According to r2SCAN, vacancy-compensated Gd-doped Pca2₁ Hf$_{0.5}$Zr$_{0.5}$O$_{2}$, Gd on 18.8% of cation sites and vacancies on 4.69% of O sites (stress-free, one quasi-random Hf13Zr13Gd6O61 cell) (remark: not checked against measurements; the polar phase is strongly distorted; a more distorted form of the stress-free polar phase is lower) has an a lattice parameter of 5.272 angstrom, a cell length b of 5.152 angstrom and a c lattice parameter of 5.165 angstrom.

According to LDA, layered hexagonal (held flat) Ga0.75Sc0.25N with Lu on 4.17% of the cation sites (stress-free, one quasi-random Ga34Sc12Lu2N48 cell) (remark: not checked against measurements) has an a lattice parameter of 3.412 angstrom and a c lattice parameter of 4.525 angstrom.